{"formula": "a free-standing (101) film of 6 cation layers cut from tetragonal (P42/nmc) HfO2", "case": "indexed on a 3.6 × 3.6 × 5.2 Å cell, bare, doped with 2 Al for Hf and 1 O vacancy per 45 Å² cell, dopants in the second cation layer", "xc": "r²SCAN on r²SCAN+rVV10 geometries", "remark": "the same calculation in r2SCAN+rVV10 missed its lab check; the doped film is only metastable; the doped film is only metastable with the dopants in the middle", "E(Al in the given layer) − E(Al at the film center) [eV per Al]": -0.560}